First-principles data

| crystal | space group | functional | result |
|---|---|---|---|
| Yb4Ru7Sb6 | Im-3m | r2SCAN | average Bader volume of Yb 14.5 Å3; average Bader volume of Ru 19.2 Å3; average Bader volume of Sb 22.2 Å3 |
| CsPb2PuO6 | R3 | HSE06 | computed energy band gap 2.43 eV |
| Zn3Al12Ge | P4/mmm | r2SCAN | wavelength of the dip in reflectivity 730 nm; dip reflectance 81 % |
| Sc2Rh5Ge | Pbam | r2SCAN | shear modulus of elasticity 84.5 GPa; modulus of elasticity in tension 221 GPa; ν 0.31; D_calc 9.51 g/cm3; bulk modulus under hydrostatic loading 194 GPa; Ranganathan–Ostoja-Starzewski anisotropy index 0.38 |
| ordered Hf0.5Ti0.5F3 | R-3m, no. 166 | r²SCAN+U | principal EFG component V_zz at the Hf site 0.67 ×10²¹ V/m²; asymmetry parameter of the electric field gradient at Hf 0.01; modulus of the hafnium nuclear quadrupole coupling e²Qq/h 54.4 MHz; Hf NQR frequency ν_NQR (highest line) 11.7 MHz; principal EFG component V_zz at the Ti site 5.44 ×10²¹ V/m²; asymmetry parameter of the electric field gradient at Ti 0.00 |
| A-site-ordered perovskite Cu3EuFe4O12 | - | r²SCAN+U | closest Cu–O contact distance 1.87 angstrom; closest Fe–O contact distance 2.00 angstrom; closest Eu–O contact distance 2.60 angstrom |
| Fe3Zr | P63/mmc, no. 194 | r2SCAN | Bader partial charge averaged over Zr sites 1.44 e; Bader partial charge averaged over Fe sites -0.48 e |
| C10H10Cl6CoN2 | P-1, no. 2 | r²SCAN+rVV10 | CBM effective mass 17.00 mₑ |
| Al3FeHf2Ir2Zr | Cm, no. 8 | r2SCAN | total DOS at the Fermi energy calculated with SOC 0.51 per eV per atom; SOC-corrected cohesive energy 5.85 eV atom⁻¹ |
| FrLiMgTe2 | I-4m2, no. 119 | r²SCAN+rVV10 | n(Te 5s) per atom summed over filled states 1.8; band center ε_5s − E_VBM of occupied Te states -9.74 eV; n(Te 5p) per atom summed over filled states 5.3; band center ε_5p − E_VBM of occupied Te states -1.14 eV |
| AsPrTe | Pnma, no. 62 | r²SCAN+rVV10 | Pugh's ductility index (B/G) 1.58; v_l 4.23 km/s; shear-wave speed c_s 2.48 km/s; average sound velocity 2.75 km/s; Θ_D 271 K; minimum lattice thermal conductivity 0.56 W/mK |
| Ca5Ge2N6 | C2/m, no. 12 | r2SCAN | E(VB) − E(VB−1) 0.03 eV |
| Ti8Pt3Ag | P4/mmm | r2SCAN | 450 nm reflectance 57 %; 550 nm reflectance 62 %; 633 nm reflectance 62 %; 650 nm reflectance 61 % |
| Co2Ni2Rh | C2/m | r2SCAN | logarithmic volume derivative of the magnetic moment 0.52; bulk modulus under hydrostatic loading 225 GPa |
| Ba2CoO6Te | C2/m, no. 12 | r²SCAN+U | closest Te–O contact distance 1.93 angstrom; closest Co–O contact distance 2.04 angstrom; closest Ba–O contact distance 2.85 angstrom |
| Ir6NbZr | P4/mmm, no. 123 | r2SCAN | Re(ε) at 633 nm 18; imaginary permittivity ε″ at 633 nm 25 |